Computed values

periclase (MgO), oxygen-site fluorine next to oxygen-site nitrogen, charge +1, spin 1/2, about C2 symmetry, nucleus: Mg with 4 O at 2.02 to 2.10 Å, 1 N at 2.10 Å and 1 F at 2.25 Å, 2.1 Å from the atom with the most spin, mean of 2 alike by DD-PBE0 on HSE06 geometries (remark: the sign means little, as η is near 1) -> ²⁵Mg NQCC 8.50 MHz